First-principles data

crystal & system & theory & remark & AIE [eV] \\
\hline
gaseous CdCl2 & name: cadmium dichloride & r2SCAN-D4//ωB97X-D3(BJ) & not checked against measurements; this method's vertical and adiabatic electronic energies are in an impossible order, so at least one is poor & 10.88 \\
gaseous NbCl4(NEtMe) & name: tetrachloro(ethylmethylamido)niobium & B2GP-PLYP-D3(BJ)//ωB97X-D3(BJ) & not checked against measurements; the ion is at best metastable & 8.43 \\